Calculated properties

| Compound | Space group | Case | Functional | Remark | Result |
|---|---|---|---|---|---|
| Sr2PdSe | R-3m | - | PBEsol | - | bulk modulus 42 GPa |
| CdH6IrNa | F-43m | at 2.5 GPa | HISS+SOC | without LO-TO splitting | highest optical phonon frequency at Γ 2200 cm⁻¹ |
| IrRuY | Imma | - | r2SCAN | - | maximum distance from Ir to its first-shell neighbors 2.702 Å |
| FInSe | C2/m | - | rVV10 | without LO-TO splitting | highest optical phonon frequency at Γ 350 cm⁻¹ |
| CaGe | Cmcm | - | PBEsol+D3 | - | electronic density of states near the Fermi level (within about 0.2 eV) 0.461 states/eV per atom |
| Ba2Au4ZnGaIn2 | C222 | +2% biaxial strain in the (001) plane, other dimensions held | r2SCAN | - | lowest optical-branch frequency at the BZ center (negative for an imaginary mode) 24.35 cm⁻¹ |
| Ge8TaV2W | P-1 | - | HSE06 | - | electronic density of states near the Fermi level (within about 0.4 eV) 0.273 states/eV per atom; frequency of the highest optical mode at Γ in the computed cell 279.7 cm⁻¹; E_mix (ref. VTaGe4 and VWGe4, both C2/m) -0.032 meV/atom |
| IrNiSi4 | R-3m | - | r2SCAN | - | ρλ along the c-axis 19.48 10⁻¹⁶ Ω m² |